| Compound | Method | d_min(Mo–Si), adsorbate Mo to surface Si [Å] | Shortest Mo(adsorbate)–Mo(surface) bond length [Å] | Adsorbate Mo–Br bond length [Å] |
|---|---|---|---|---|
| MoBr(ads) on hex. MoSi2(10-11) (Si-term.) | rev-vdW-DF2 | 2.32 | 2.66 | 2.42 |